Task: estimate the WC result for GeNbSeTa (space group P1).
Answer: enthalpy of formation -0.44 eV atom⁻¹

Q: What does revPBE give for ordered Zn0.75Cd0.25O (space group P-43m)?
A: The enthalpy of formation is -1.18 eV atom⁻¹.

Q: What does DFT-LDA give for TaNBr (space group P3m1)?
A: The enthalpy of formation is -0.94 eV atom⁻¹.

Q: What does GGA-PBEsol give for AlGa2O12P3 (space group C2) (remark: doubtful: it includes the strain energy of another functional's geometry)?
A: The enthalpy of formation is -2.26 eV atom⁻¹.

Task: estimate the r²SCAN result for Ge2MoSi4W2 (space group Imm2) (remark: doubtful: it includes the strain energy of another functional's geometry).
Answer: enthalpy of formation -0.20 eV atom⁻¹

Q: What does GGA-PBEsol give for RuPt (space group P-6m2)?
A: The enthalpy of formation is 0.12 eV atom⁻¹.

Q: What does rev-vdW-DF2 give for N6NbTi5 (space group P-3m1) (remark: doubtful: it includes the strain energy of another functional's geometry)?
A: The enthalpy of formation is -1.88 eV atom⁻¹.

Task: estimate the r2SCAN+rVV10 result for HfSe4Ta (space group P2/m) (remark: doubtful: it includes the strain energy of another functional's geometry).
Answer: enthalpy of formation -1.19 eV atom⁻¹

Q: What does GGA-PBE give for AlRu2Ta (space group P4/mmm) (remark: doubtful: it includes the strain energy of another functional's geometry)?
A: The enthalpy of formation is -0.65 eV atom⁻¹.

Q: What does RPBE give for Ge2InO7Sc (space group C2) (remark: doubtful: it includes the strain energy of another functional's geometry)?
A: The enthalpy of formation is -1.89 eV atom⁻¹.

Task: estimate the rev-vdW-DF2 result for ScGeSbTe3Se (space group Pm).
Answer: enthalpy of formation -0.56 eV atom⁻¹

Q: What does SevenNet-l3i5+D3(BJ) (machine-learned potential) give for alpha-quartz GeO2 (space group P3121)?
A: The enthalpy of formation is -1.65 eV atom⁻¹.
In the lab, it shows a formation enthalpy of -132.2 kcal/mol (hexagonal, 298 K).